ZnPb₃SeTe₃ (space group Amm2, orthorhombic) by PET-OMAD-S (machine-learned potential) (remark: without LO-TO splitting) → ω_max(Γ) 157 cm^-1
IrRhPt10 (space group I4/mmm), +3% biaxial strain in the (001) plane by HSE06 hybrid DFT → average volume per atom 15.1 Å³/atom